Simulation summary

ordered Hg0.5Zn0.5S0.75Se0.25 [P3m1] ((11-20) biaxial strain, ε = -1.2%) was studied in LDA, where its energy relative to the unstrained cell equals 1.777 meV/atom and its mean in-plane stress, positive in tension equals -1.031 GPa.